DFT results

Q: What does MACE-MPA-0 (machine-learned potential) give for In5NP2As2 in R3m?
A: The bulk modulus B0 is 66 GPa.

Task: estimate the r2SCAN result for cobalt ditelluride in Pnnm.
Answer: mean density of states in a window of roughly ±0.2 eV centred on EF 0.886 states/eV per atom

Q: What does HISS give for BaSrHgSb2 in Cmc21?
A: The computed Eg is 0.8 eV.

Q: What does HISS give for BaCaSr2Au8 in C2/m (remark: doubtful: the cell and its end members may not have kept one structure)?
A: The ΔH_mix relative to BaSrAu4 (Immm) and CaSrAu4 (Immm) is 9.992 meV atom⁻¹.

Task: estimate the PBEsol result for LuPt2Si2 in I4/mmm (remark: without LO-TO splitting).
Answer: highest optical phonon frequency at Γ 491 cm-1

Task: estimate the r2SCAN result for K2Rb2SeSO6 in P3m1.
Answer: static dielectric constant 7

Task: estimate the MS-PBEl result for Hf2C in Fd-3m.
Answer: formation energy -0.7 eV/atom

Task: estimate the PBEsol result for BaSrCa2O2Se2 in P3m1 (on the lattice of BaSrCa2O2S2).
Answer: computed Eg 2.8 eV

Q: What does HISS+SOC give for CsK2AsO4 in I-42m (at 5 GPa)?
A: The computed smallest valence-to-conduction band gap at the same k-point is 6.709 eV.

Task: estimate the r2SCAN result for palladium diphosphide in C2/c.
Answer: VRH shear modulus G 66.47 GPa, Young's modulus (Voigt–Reuss–Hill average) 168.8 GPa, Poisson's ratio (Voigt–Reuss–Hill average) 0.270, vL (polycrystal) 6.173 km s⁻¹ and isotropic aggregate VS 3.464 km s⁻¹

Q: What does GW (G0W0 from HSE06) give for CsKH2S2 in Pm (+2% biaxial strain in the (100) plane)?
A: The computed Eg is 5.7 eV.

Q: What does PBEsol+DMFT give for Mg3NiO4 in Pm-3m (-1.5% uniaxial strain along [110])?
A: The largest local d moment surviving at long times in the paramagnet is 1.872 Bohr magnetons and the maximum instantaneous local moment of a d shell is 1.904 Bohr magnetons.

Task: estimate the r²SCAN+D4 result for Ba4BiTe2Br in I4/mmm.
Answer: directional harmonic mean hole mass ⟨1/mh*⟩⁻¹ 0.363 m_e

Task: estimate the PBEsol result for ScCuSnS3 in P21/m.
Answer: conduction-band effective mass 0.56 m_e

Task: estimate the r²SCAN+D3(BJ) result for Ca2SCl2 in R-3m.
Answer: average volume per atom 26 Å³ per atom

Q: What does WC+SOC give for BiGeTe2 in R-3m?
A: The mean density of states in a window of roughly ±0.2 eV centred on EF is 0.539 states/eV per atom and the Fermi velocity averaged over the Fermi surface is 7.688 10⁵ m/s.

Q: What does MS-PBEl give for cubic magnesium peroxide (-1.5% biaxial strain in the (001) plane, other dimensions held)?
A: The E(ε) − E(0) is 5.142 meV atom⁻¹ and the direction-averaged in-plane stress σip (positive for tension) is -5.177 GPa.

Q: What does HSE06 give for FePdRhGe in F-43m (remark: doubtful: the run may have ended in a false, metastable or unconverged electronic or spin state; without LO-TO splitting)?
A: The highest optical phonon frequency at Γ is 219 cm-1.

Q: What does SevenNet-0 (machine-learned potential) give for SrMg3SnN4 in Cm (+1.5% biaxial strain in the (001) plane) (remark: without LO-TO splitting)?
A: The highest optical phonon frequency at Γ is 623 cm-1.

Task: estimate the r2SCAN result for LuScTa2O8 in P2.
Answer: average volume per atom 12 Å³ per atom

Q: What does PBEsol+D3 give for Ba2Sr2Bi2O in I4/mmm?
A: The directional harmonic mean hole mass ⟨1/mh*⟩⁻¹ is 0.179 m_e, the VRH shear modulus G is 21.62 GPa, the Young's modulus (Voigt–Reuss–Hill average) is 54.83 GPa, the second-order elastic constant C11 is 84.28 GPa, the second-order elastic constant C12 is 17.21 GPa and the second-order elastic constant C13 is 22.55 GPa.

Task: estimate the PET-MAD-S 1.6 (machine-learned potential) result for RbNaMg2P2 in P4mm.
Answer: bulk modulus B0 25 GPa

Q: What does r2SCAN give for GaAlBP3 in P3m1 (+1.5% biaxial strain in the (0001) plane, other dimensions held)?
A: The computed smallest valence-to-conduction band gap at the same k-point is 1.252 eV.

Q: What does rSCAN give for CsK2Br3 in P-3m1?
A: The directional harmonic mean hole mass ⟨1/mh*⟩⁻¹ is 1.557 m_e.

Q: What does r2SCAN give for MgBeZn2Te4 in R3m (-1.6% biaxial strain in the (10-10) plane)?
A: The minimum optical phonon frequency ω_min at the Γ point (imaginary modes negative) is 32.64 cm-1.

Task: estimate the PBEsol result for AgPN2 in I-42d (at 12 GPa) (remark: without LO-TO splitting).
Answer: highest optical phonon frequency at Γ 1116 cm-1

Task: estimate the r2SCAN result for CdZn4S2Te3 in R3m (-1.6% biaxial strain in the (10-10) plane).
Answer: E(ε) − E(0) 4.174 meV atom⁻¹ and direction-averaged in-plane stress σip (positive for tension) -1.621 GPa

Task: estimate the PBEsol result for Li3YAs2 in P-3m1.
Answer: minimum optical phonon frequency ω_min at the Γ point (imaginary modes negative) 128.8 cm-1

Q: What does PBEsol give for CaPbHf2O6 in Imm2 (remark: without LO-TO splitting)?
A: The highest optical phonon frequency at Γ is 794 cm-1.

Task: estimate the MACE-MPA-0 (machine-learned potential) result for HfPtCuSi2 in I-4m2.
Answer: second-order elastic constant C44 67.57 GPa, Poisson's ratio (Voigt–Reuss–Hill average) 0.349, vL (polycrystal) 4.891 km s⁻¹, isotropic aggregate VS 2.353 km s⁻¹ and ΘD (elastic) 319.8 K

Task: estimate the PBEsol result for PdGeTe in Pmn21.
Answer: formation energy -0.3 eV/atom

Q: What does r²SCAN+SOC give for Zr3MnO in Pm-3m (-3% uniaxial strain along [110])?
A: The mean density of states in a window of roughly ±0.2 eV centred on EF is 0.684 states/eV per atom, the largest local magnetic moment (spin contribution) is 3.865 Bohr magnetons and the maximum absolute local orbital moment is 0.010 Bohr magnetons.